DFT results

* free-standing Hf0.5Zr0.5O2 slab (parent phase: monoclinic P21/c, orientation: (001), cation layers: 4), Hf and Zr alternating plane by plane, 2 surface O swapped for 2 F apiece on each side of a cell of area 27 Å²: r2SCAN+rVV10 (remark: not checked against measurements) surface excess stress parallel to the cell edge of length 5.11 Å (positive values indicate tension) -1.01 N/m, τ_⊥ (surface stress normal to the 5.11 Å cell edge, tension positive) -0.17 N/m, absolute value of the shear surface stress τ_xy with x parallel to the 5.11 Å lattice vector 1.37 N/m